Simulation summary

Pr2ThS5 (space group Pnma) by DFT-r2SCAN (remark: 4f levels left out) -> gap slope with pressure -19.3 meV/GPa, computed gap slope with log volume 1.44 eV, computed least direct gap slope with log volume 1.44 eV, hydrostatic bulk modulus 74.3 GPa
Cs2Zn3SnAs4 (space group C222) by r2SCAN+rVV10 -> gap slope with pressure 21.3 meV/GPa, computed gap slope with log volume -0.68 eV, computed least direct gap slope with log volume -1.07 eV, hydrostatic bulk modulus 31.8 GPa
C4H4BrN2NaO3 (space group C2/c) by r2SCAN+rVV10 -> gap slope with pressure 40.0 meV/GPa, computed gap slope with log volume -0.85 eV, computed least direct gap slope with log volume -0.91 eV, hydrostatic bulk modulus 21.3 GPa
Cs3GeF7 (space group P4/mbm) by DFT-r2SCAN -> gap slope with pressure 84.5 meV/GPa, computed gap slope with log volume -2.20 eV, computed least direct gap slope with log volume -2.20 eV, hydrostatic bulk modulus 26.0 GPa
CuFeCr4S8 (space group F-43m) by DFT-r2SCAN -> gap slope with pressure -18.3 meV/GPa, computed gap slope with log volume 1.74 eV, computed least direct gap slope with log volume 0.71 eV, log moment slope with log volume 0.52, hydrostatic bulk modulus 95.0 GPa
Na5Dy4Si4O16F (space group I-4) by DFT-r2SCAN (remark: 4f levels left out) -> gap slope with pressure 59.6 meV/GPa, computed gap slope with log volume -7.12 eV, computed least direct gap slope with log volume -7.40 eV, hydrostatic bulk modulus 119 GPa
Sr3MnHf2O9 (space group P-3m1) by r2SCAN+U -> gap slope with pressure 50.8 meV/GPa, computed gap slope with log volume -9.01 eV, computed least direct gap slope with log volume -9.28 eV, log moment slope with log volume 0.52, hydrostatic bulk modulus 177 GPa
Pr2NCl3 (space group Ibam) by DFT-r2SCAN (remark: 4f levels left out) -> gap slope with pressure -67.6 meV/GPa, computed gap slope with log volume 3.28 eV, hydrostatic bulk modulus 48.5 GPa
Ba2BN2F (space group Pnma) by DFT-r2SCAN -> gap slope with pressure 16.8 meV/GPa, computed gap slope with log volume -1.03 eV, computed least direct gap slope with log volume -1.03 eV, hydrostatic bulk modulus 61.4 GPa
BaLa2Ge2S8 (space group Cc) by r2SCAN+rVV10 -> gap slope with pressure -32.9 meV/GPa, computed gap slope with log volume 1.35 eV, computed least direct gap slope with log volume 0.70 eV, hydrostatic bulk modulus 41.1 GPa
C8H24O4P2S (space group P42/nmc) by r2SCAN+rVV10 -> gap slope with pressure 156 meV/GPa, computed gap slope with log volume -2.80 eV, computed least direct gap slope with log volume -2.79 eV, hydrostatic bulk modulus 18.0 GPa
AlPS4 (space group P222) by r2SCAN+rVV10 -> gap slope with pressure -24.2 meV/GPa, computed gap slope with log volume 0.27 eV, computed least direct gap slope with log volume 0.81 eV, hydrostatic bulk modulus 11.1 GPa
cesium molybdenyl iodate (space group Pna21) by DFT-r2SCAN -> gap slope with pressure -82.1 meV/GPa, computed gap slope with log volume 2.78 eV, computed least direct gap slope with log volume 2.78 eV, hydrostatic bulk modulus 33.8 GPa
Ta2VF12 (space group P-1) by r2SCAN+U+rVV10 -> gap slope with pressure -75.1 meV/GPa, computed gap slope with log volume 1.69 eV, computed least direct gap slope with log volume 1.88 eV, log moment slope with log volume 0.00, hydrostatic bulk modulus 22.4 GPa
Ba(VO)2(PO4)2 (space group P21/c) by r2SCAN+U -> gap slope with pressure -3.9 meV/GPa, computed gap slope with log volume 0.30 eV, computed least direct gap slope with log volume 0.32 eV, log moment slope with log volume 0.23, hydrostatic bulk modulus 77.5 GPa
thortveitite-type scandium pyrogermanate (space group C2/m) by DFT-r2SCAN -> gap slope with pressure 36.0 meV/GPa, computed gap slope with log volume -5.48 eV, computed least direct gap slope with log volume -6.24 eV, hydrostatic bulk modulus 152 GPa
CuCo2(PO4)2 (space group P-1) by r2SCAN+U -> gap slope with pressure 6.2 meV/GPa, computed gap slope with log volume -0.56 eV, computed least direct gap slope with log volume -0.56 eV, log moment slope with log volume 0.05, hydrostatic bulk modulus 90.3 GPa
Cs3TeO4F (space group P-43m) by r2SCAN+rVV10 -> gap slope with pressure 10.4 meV/GPa, computed gap slope with log volume -0.28 eV, computed least direct gap slope with log volume -0.31 eV, hydrostatic bulk modulus 27.0 GPa
ZnSO4 (space group Pnma) by DFT-r2SCAN -> gap slope with pressure 61.1 meV/GPa, computed gap slope with log volume -4.71 eV, computed least direct gap slope with log volume -4.91 eV, hydrostatic bulk modulus 77.2 GPa
Ba3OSeS (space group P21/m) by r2SCAN+rVV10 -> gap slope with pressure 49.8 meV/GPa, computed gap slope with log volume -1.10 eV, hydrostatic bulk modulus 22.0 GPa
Sr2InGaSe5 (space group Cmc21) by r2SCAN+rVV10 -> gap slope with pressure -25.0 meV/GPa, computed gap slope with log volume 1.08 eV, computed least direct gap slope with log volume 0.43 eV, hydrostatic bulk modulus 43.2 GPa
C8H2CdCl2O4 (space group P21/c) by r2SCAN+rVV10 -> gap slope with pressure -134 meV/GPa, computed gap slope with log volume 1.92 eV, computed least direct gap slope with log volume 2.18 eV, hydrostatic bulk modulus 14.4 GPa
Sr5Ag2O8 (space group I4/mmm) by DFT-r2SCAN -> gap slope with pressure 9.5 meV/GPa, computed gap slope with log volume -0.94 eV, computed least direct gap slope with log volume -0.73 eV, hydrostatic bulk modulus 98.6 GPa
ZrSnSe3 (space group C2/m) by r2SCAN+rVV10 -> gap slope with pressure -107 meV/GPa, computed gap slope with log volume 2.99 eV, computed least direct gap slope with log volume 2.26 eV, hydrostatic bulk modulus 28.0 GPa